| Crystal | Space group | Case | Theory | Calculated widest gap near the Fermi level [eV] | Calculated gap between filled and empty levels [eV] |
|---|---|---|---|---|---|
| orthorhombic K$_6$O$_2$ClBr | #65 | $\mathrm{Li_{i}}^{0}$, 30-atom supercell | r²SCAN | 1.247 | 0.000 |